compound  symmetry  case  theory  remark  IP [eV]
Mo2 S3 Se1  C2/m, No. 12  sheet, 1-layer  DFT (LDA)  doubtful  5.63
Bi2 S4 Sb2 Se1 Te1  -  sheet  DFT (LDA)  doubtful  5.72
Br2 Cd1 Cl2 Zn1  Cm, No. 8  sheet, layer count 2  r2SCAN+D3(BJ)  -  7.55
Ca1 F4 Mg1(010) surface  Cmmm, No. 65  14.3 Å thick  LAK  -  8.79